Task: estimate the LDA (VWN) result for NdCuSi (P6_3/mmc).
Answer: density of states within about 0.2 eV of the Fermi level 4.218 states/eV per atom, spin polarisation near the Fermi level 92.32 % and largest spin moment on one atom 3.159 μB

Task: estimate the DFT (r2SCAN) result for Pb substituting for Ta in Ta2Nb3Ru5 (P2/m) (1 in 6).
Answer: substitution energy 2.11 eV